Calculated properties

1. YCr2H6 (space group Pmma, no. 51): DFT-PBEsol volume 8 Å^3/atom
2. Ta2WH2 (space group Imm2, no. 44): DFT-r2SCAN volume 11 Å^3/atom